## tetragonal CdHg2Zn2Se5 (#119), under biaxial strain of +2% in the (001) plane
r²SCAN+SOC results
computed Eg (direct): 0.382 eV

## tetragonal SrSe3 (#113), lattice fixed to that of SrS3
DD-r²SCANH results
computed Eg (direct): 1.982 eV

## tetragonal CaAc2O4 (#139)
DFT (LDA) results
computed Eg (direct): 2.365 eV

## tetragonal Nb2FePtSn2 (#122), under biaxial strain of +1.5% in the (100) plane
DFT-PBEsol results
computed Eg (direct): 0.649 eV